Calculated properties

PBEsol run on TaLuMg₂O₆ (R3, No. 146) (remark: without LO-TO splitting) finished: maximum zone-center phonon frequency (no LO-TO splitting) = 759 cm-1
HSE06 run on SnLa₄SbTe₂ (P2/m, No. 10) (remark: without LO-TO splitting) finished: maximum zone-center phonon frequency (no LO-TO splitting) = 144 cm-1